Formula; Symmetry; System; Method; Frequency of the softest zone-centre optic mode with a machine-learning interatomic potential (negative when imaginary) [cm-1]; MLIP highest zone-center phonon frequency without the non-analytical correction [cm-1]; Minimum phonon frequency over cell-doubling q-points with a machine-learned interatomic potential (negative values denote imaginary frequencies) [cm-1]; Imaginary soft-mode frequency from an ML potential (most negative value, 0 if none) [cm-1]; Maximum phonon frequency (machine-learning potential) [cm-1]; Mean phonon frequency ⟨ω⟩ (MLIP) [cm-1]
Cs2Rb2CdP2; R-3m; element: Rb; PET-OMAD, harmonic (on a structure that the potential relaxed and DFT didn't); 30; 342; 17; 0; 363; 95